Simulation summary

MgCdInBi in No. 47 | DFT (LDA) (remark: doubtful) | energy of mixing from Mg2InBi and Cd2InBi in the P4/mmm structure -20.17 meV/atom